DFT results

monoclinic Ca2 Mn1 O6 Zr1 [P2_1/c] by r²SCAN+U -> mean electron mass 0.73 electron masses
tetragonal P1 Pd5 V1 [P4/mmm] by r2SCAN meta-GGA -> energy of formation -0.44 eV per atom
Rb2Na3Br5 [C2/m] by r²SCAN + spin-orbit coupling -> valence spin splitting 0.00 meV, valence spin splitting coefficient α 0.00 eV Å, conduction spin splitting 0.00 meV, conduction spin splitting coefficient α 0.00 eV Å
cubic In1 Sc2 Zn1 [Fm-3m] by r2SCAN meta-GGA -> states at the Fermi level 0.76 per eV per atom
orthorhombic Al1 Ta1 Ti1 [Pnma] by r2SCAN meta-GGA -> states at the Fermi level 0.68 per eV per atom
C14 NdOs2 by r2SCAN meta-GGA -> interband ε2 (3 eV) 21, interband ε2 (5 eV) 9.8
Ca3Fe2Mo2O12 [P1] by r²SCAN+U -> mean Bader basin volume (Ca) 11.2 Å³, mean Bader basin volume (Fe) 7.5 Å³, mean Bader basin volume (Mo) 8.4 Å³, mean Bader basin volume (O) 13.2 Å³
tetragonal Pd1 Rh2 Y4 [I-42d] by r2SCAN meta-GGA -> permittivity at 633 nm (ε1) 0.93, permittivity at 633 nm (ε2) 25